Computed values

tetragonal Pt7MgSb2P2 (#139)
functional: DFT (r2SCAN)
bulk modulus: 155 GPa

rhombohedral AlZn2MgY4 (#166)
functional: DFT (r2SCAN)
bulk modulus: 58 GPa

cubic Pt6MgSb (#225)
functional: DFT (r2SCAN)
bulk modulus: 212 GPa

monoclinic vanadium(V) oxyfluoride (#8)
functional: r²SCAN+rVV10
bulk modulus: 23 GPa

trigonal Bi2Y3Sb (#164)
functional: r²SCAN+rVV10
bulk modulus: 62 GPa

orthorhombic IrTi4N2 (#63)
functional: DFT (r2SCAN)
bulk modulus: 232 GPa

tetragonal Sc3S4 (#139)
functional: DFT (r2SCAN)
bulk modulus: 89 GPa

tetragonal ZrHfN2 (#123)
functional: DFT (r2SCAN)
bulk modulus: 273 GPa

orthorhombic MnMg2O3 (#71)
functional: r²SCAN+U
bulk modulus: 164 GPa

orthorhombic CoW2B2 (#71)
functional: DFT (r2SCAN)
bulk modulus: 359 GPa

tetragonal IrNiBaSi2 (#119)
functional: DFT (r2SCAN)
bulk modulus: 73 GPa

PbBiO(PO4) (P-1)
functional: DFT (r2SCAN)
bulk modulus: 45 GPa

C14H28Cu2O20 (P-1)
functional: r²SCAN+rVV10
bulk modulus: 34 GPa

tetragonal Sn2NiFeNb2 (#122)
functional: DFT (r2SCAN)
bulk modulus: 164 GPa

CaAu2Sn (P63/mmc)
functional: DFT (r2SCAN)
bulk modulus: 74 GPa

tetragonal Sc4Sb2N (#139)
functional: DFT (r2SCAN)
bulk modulus: 92 GPa

Th2Zn (I4/mcm)
functional: DFT (r2SCAN)
bulk modulus: 70 GPa

orthorhombic Ni3Yb2B6 (#65)
functional: DFT (r2SCAN)
bulk modulus: 188 GPa

orthorhombic Au3PdMn2 (#65)
functional: DFT (r2SCAN)
bulk modulus: 136 GPa

rhombohedral Mg9Sc2Y (#166)
functional: DFT (r2SCAN)
bulk modulus: 45 GPa

monoclinic Bi3S4 (#12)
functional: r²SCAN+rVV10
bulk modulus: 46 GPa

monoclinic PdNi3Co4 (#12)
functional: DFT (r2SCAN)
bulk modulus: 211 GPa

tetragonal CuNi4Sc5 (#123)
functional: DFT (r2SCAN)
bulk modulus: 112 GPa

hexagonal Au6Ca2Ge3 (#189)
functional: DFT (r2SCAN)
bulk modulus: 82 GPa

tetragonal BiLi3O4 (#136)
functional: DFT (r2SCAN)
bulk modulus: 92 GPa

Mg2Pt3Ge (R-3m)
functional: DFT (r2SCAN)
bulk modulus: 158 GPa

triclinic BaCuO4 (#2)
functional: DFT (r2SCAN)
bulk modulus: 49 GPa

monoclinic GaMn4Cr (#12)
functional: DFT (r2SCAN)
bulk modulus: 86 GPa

triclinic ZrAgF6 (#2)
functional: DFT (r2SCAN)
bulk modulus: 14 GPa

tetragonal Ru2CaBaGe2 (#99)
functional: DFT (r2SCAN)
bulk modulus: 44 GPa

trigonal AgCu8Sc3 (#156)
functional: DFT (r2SCAN)
bulk modulus: 123 GPa

monoclinic strontium pyrotantalate (#12)
functional: DFT (r2SCAN)
bulk modulus: 89 GPa